{"formula": "Au3Cu", "sg": "P4/mmm", "xc": "r²SCAN", "wavenumber of the lowest-lying optical phonon at the Brillouin zone centre (negative if imaginary) [1/cm]": 52.33}
{"formula": "Li3CoO4", "sg": "Cmmm", "xc": "r²SCAN", "remark": "not the ground state", "wavenumber of the lowest-lying optical phonon at the Brillouin zone centre (negative if imaginary) [1/cm]": 190.8}
{"formula": "CdHgZn3Te5", "sg": "Imm2", "xc": "PBEsol", "wavenumber of the lowest-lying optical phonon at the Brillouin zone centre (negative if imaginary) [1/cm]": 25.30}
{"formula": "Ba2Pt2RhAuB4", "sg": "C222", "xc": "HSE06", "wavenumber of the lowest-lying optical phonon at the Brillouin zone centre (negative if imaginary) [1/cm]": 48.23}
{"formula": "Cs2NaRhI4Br2", "sg": "C2/m", "xc": "r²SCAN", "wavenumber of the lowest-lying optical phonon at the Brillouin zone centre (negative if imaginary) [1/cm]": 23.00, "average electronic part of the relative permittivity": 3.682, "zero-frequency electronic refractive index (directional average)": 1.919}
{"formula": "SrCaHgF6", "sg": "Imm2", "xc": "PBEsol", "wavenumber of the lowest-lying optical phonon at the Brillouin zone centre (negative if imaginary) [1/cm]": 80.64, "average electronic part of the relative permittivity": 2.715, "zero-frequency electronic refractive index (directional average)": 1.648}
{"formula": "AgZnInS3", "sg": "Cm", "xc": "HSE06", "wavenumber of the lowest-lying optical phonon at the Brillouin zone centre (negative if imaginary) [1/cm]": 44.21}
{"formula": "Mg2ScTaO6", "sg": "R3", "xc": "r²SCAN", "wavenumber of the lowest-lying optical phonon at the Brillouin zone centre (negative if imaginary) [1/cm]": 196.6, "average electronic part of the relative permittivity": 4.002, "zero-frequency electronic refractive index (directional average)": 2.001, "birefringence n∥ − n⊥ relative to the optic axis": -0.030}